Computed values

Calculations on CdSiPBi in I212121 (+1.2% uniaxial strain along [010]) with r²SCAN yield an atomic volume of 27 Å3/atom.
Calculations on PbCdSeTe in No. 156 with LDA yield an atomic volume of 35 Å3/atom.